Simulation summary

wurtzite aluminum nitride, pair made of a Zn-for-Al substitution and a Li-for-Al substitution, charge -1, spin 1, about Cs symmetry, nucleus: Al with 4 N at 1.86 to 1.91 Å, 4.63 Å from the atom with the most spin, mean of 4 alike by HSE06 => quadrupole coupling constant C_Q(²⁷Al) 4.77 MHz, quadrupolar asymmetry parameter η_Q 0.43, Voronoi spin population of the atom -0.001 electrons, s-orbital spin population in the atom's PAW sphere -0.003 electrons, spin-up minus spin-down p occupation in the atom's PAW sphere -0.005 electrons, integrated d spin density inside the atomic PAW sphere 0.004 electrons
α-alumina (R-3c), pair made of a Cu interstitial defect and a Ga-for-Al substitution, charge 0, spin 1/2, about C3 symmetry, nucleus: Al with 6 O at 1.87 to 1.95 Å and 1 Cu at 2.28 Å, 4.37 Å from the atom with the most spin by r2SCAN on HSE06 geometries (remark: this charge is never the stable one) => quadrupole coupling constant C_Q(²⁷Al) -3.12 MHz, Voronoi spin population of the atom 0.003 electrons
α-quartz GeO2 (P3121), Al on Ge's site next to interstitial H, charge +1, spin 1/2, about C1 symmetry, nucleus: Al with 4 O at 1.69 to 1.82 Å, part of the defect, 1.82 Å from the atom with the most spin by DD-PBE0 on HSE06 geometries (remark: HSE06, which gave the structure, may spread the hole too far) => quadrupole coupling constant C_Q(²⁷Al) -16.6 MHz, Voronoi spin population of the atom -0.012 electrons
bixbyite yttrium oxide, pair made of a N-for-O substitution and an Al-for-Y substitution, charge 0, spin 1/2, on the Y site with 6 O at a mean 2.28 Å, about C1 symmetry, nucleus: Al with 3 O at 1.84 to 1.88 Å and 1 N at 1.95 Å, part of the defect, 1.95 Å from the atom with the most spin by HSE06 => quadrupole coupling constant C_Q(²⁷Al) -5.63 MHz, quadrupolar asymmetry parameter η_Q 0.30, Voronoi spin population of the atom -0.005 electrons, s-orbital spin population in the atom's PAW sphere -0.004 electrons, spin-up minus spin-down p occupation in the atom's PAW sphere -0.004 electrons, integrated d spin density inside the atomic PAW sphere 0.001 electrons